Crystal	Method	Shortest interatomic distance across the interface [Å]	Interface dipole Δ [eV]
Fm-3m Cu(110)/P3<sub>1</sub>21 Te(10-10) junction	r2SCAN+rVV10	2.55	0.21
P-3m1 PtTe<sub>2</sub>(0001)/R3m MoS<sub>2</sub>(0001) junction	r2SCAN+rVV10	3.47	-0.16